Simulation summary

1. gaseous ZnMe2(PMe3), name: dimethyl(trimethylphosphine)zinc: ωB97X-D3(BJ) zero-point energy 5.037 eV
2. Al5W in P6322, averaged over orientations, single crystal with fully diffuse surfaces: r2SCAN + a Boltzmann size-effect model (remark: not checked against measurements; its bulk resistivity comes from a calculation that missed its lab check) square-wire resistivity at 295 K (5 nm wide) 59.5 μΩ cm, square-wire resistivity at 295 K (10 nm wide) 35.4 μΩ cm, square-wire resistivity at 295 K (20 nm wide) 23.0 μΩ cm, square-wire resistivity at 295 K (50 nm wide) 15.5 μΩ cm
3. CsCl-type RuAl, Ni_{Al}: DFT-PBEsol (remark: not checked against measurements) change in formation energy at a hydrostatic volume change of -1.5% -52 meV, change in formation energy at a hydrostatic volume change of +1.5% 51 meV, change in formation energy at -2% biaxial strain in the (001) plane -84 meV, change in formation energy at +2% biaxial strain in the (001) plane 62 meV, change in formation energy at -1% strain under uniaxial stress along [100] -13 meV, change in formation energy at +1% strain under uniaxial stress along [100] 11 meV
4. gas-phase reaction AlClF2 → AlClF + F: rev-vdW-DF2//PBE0-D3(BJ) (remark: not checked against measurements) reaction enthalpy at 298 K 640.8 kJ/mol
5. Rh_2/graphene, unreacted on the surface: rev-vdW-DF2 (remark: the same calculation in r2SCAN+rVV10 missed its lab check) energy of the heaped or upright form less the flat-lying form 0.70 eV
6. bare amorphous HfO2, reaction Hf* + 2 BCl3(g) → [2 B in Hf's place, with 2 Cl adsorbed]* + HfCl4(g) at a top Hf atom (originally bonded to 5 O), 1.19 nm² cell: r2SCAN+rVV10 (remark: not checked against measurements; one patch of a glass that a learned potential made) reaction energy of the conversion -4.41 eV
7. antipolar orthorhombic (Pbca) Hf0.5Zr0.5O2 with La on 6.25% of the cation sites, Ga on 6.25% of the cation sites and compensating vacancies on 3.12% of the O sites, stress-free, one quasi-random Hf14Zr14La2Ga2O62 cell: HSE06 on r2SCAN+rVV10 geometries (remark: not checked against measurements) computed band gap (counting any defect levels) 5.31 eV
8. perovskite SrHfO3, (001) film at +1% biaxial strain, space group Pnma, pseudocubic axes a ≤ b, single domain at 0 K and fixed strain: DFT-PBEsol (remark: not checked against measurements) lowest principal static permittivity 29.6, middle principal static permittivity 30.4, highest principal static permittivity 37.1
9. amorphous InGaZnO4 with a low mass density of 4.75 g cm⁻³, O atom (bonded to 1 In, 1 Ga and 1 Zn at 1.83 to 2.13 Å), defect-free, melt-quenched sample 5: HSE06 on r2SCAN geometries (remark: such values missed their lab check; a learned potential made the glass; the sign means little, as η is near 1) quadrupole coupling C_Q of ¹⁷O 3.27 MHz
10. the second transition state in the aqueous cleavage of the Ge-H bond of Ge(GeH3)2(OH)-H (a cluster model of germanium) by HF2⁻, 3 further explicit waters, etchant at 1 mol/L, associative path; at this point: Ge-H breaks and H transfer: ωB97M-V/SMD//B3LYP-D4 Ge-H Wiberg bond order (bond to the leaving group) 0.35, intrinsic atomic orbital charge on the central Ge 0.83 e, intrinsic atomic orbital charge on the leaving H -0.27 e
11. amorphous Si3N4 film surface with NH2 and NH site densities of 4.3 and 4.3 nm⁻², respectively, tetrakis(dimethylamido)titanium adsorbed on a full inhibitor layer of acetylacetone (enol) (bound by Hacac + NH2* → C5H7O2* + NH3; 3.4 per nm²), less one molecule per cell,, lateral cell area 1.16 nm², under 10 Pa of gas: transition-state theory on optB88-vdW//r2SCAN+rVV10 (remark: not checked against measurements; one patch of a glass that a learned potential made; the slab has a lower form; with estimated vibrations) log10 of the equilibrium fractional coverage by the intact molecule, ignoring reactions (250 °C) -9.4
12. Mg and Hf co-doped wurtzite AlN (25% and 25% of cation sites, respectively), fully relaxed, single Al24Mg12Hf12N48 SQS: r2SCAN+rVV10 effective coordination number of N 3.8, mean bond length of N 1.970 Å